Calculated properties

formula, symmetry, functional, formation energy referenced to the Immm phases of CaPb₂Te₃ and CaSn₂Te₃ [meV per atom]
CaSnPbTe3, Imm2, LDA, 0.497